Simulation summary

SrMgHfPt2 in I-4m2 was studied in DFT (PBEsol), where its elastic stiffness constant C33 equals 148.8 GPa, its elastic stiffness constant C44 equals 25.01 GPa, its ħω_p (directional average) equals 3.511 eV, its ab-plane unscreened plasma frequency equals 3.689 eV, its Drude plasma energy ħω_p along the c axis equals 3.124 eV and its direction-averaged ρλ equals 17.25 10⁻¹⁶ Ω m².

La3Bi2Se in Immm (on the lattice of La3Bi2Te) was studied in SG4, where its density of states within about 0.2 eV of the Fermi energy equals 0.390 states/eV per atom.

K2TeBr4I2 in I4/m was studied in hybrid DFT (HSE06), where its E_f equals -1.1 eV per atom.

Ra2ZnF6 in P-3m1 was studied in r²SCAN+D3(BJ)-ATM, where its calculated Eg^dir equals 6.326 eV.

Within hybrid DFT (HSE06), TaRh3 in P6_3/mmc (on the lattice of WRh3) is found to have a calculated VBM–CBM gap of 0.0 eV.

ordered MgS0.2Te0.8 in I-4 was studied in DFT (r2SCAN), where its lowest zone-centre optic mode frequency (negative when imaginary) equals 66.05 cm-1, its one-third of the trace of the high-frequency dielectric tensor equals 4.820, its n∞ (orientational average) equals 2.196 and its birefringence Δn (ne − no) equals -0.003.

Ca3ZnAl3Cd2 in P-62m was studied in SevenNet-0 (machine-learned potential) (remark: doubtful: it relaxed to a cell whose proportions differ from the given one's by over 8%), where its E_f equals -0.3 eV per atom.

Within DFT (r2SCAN), CoRh2Ni in I-4m2 (remark: without LO-TO splitting) is found to have a highest phonon wavenumber at q = 0 (without LO–TO splitting) of 228 cm-1.

RbAg2AuS2 in C2/m was studied in HSE12, where its mean atomic volume equals 31 A^3/atom.

TiIrRhIn in I-4m2 (-0.5% biaxial strain in the (001) plane) was studied in SCAN+rVV10, where its mean atomic volume equals 15 A^3/atom.

SrCaIr4Ge4 in Cmmm (+1% biaxial strain in the (001) plane) was studied in DFT (r2SCAN) (remark: without LO-TO splitting), where its highest phonon wavenumber at q = 0 (without LO–TO splitting) equals 252 cm-1.

ScZrP2 in P4/mmm was studied in BEEF-vdW, where its lowest zone-centre optic mode frequency (negative when imaginary) equals 133.7 cm-1.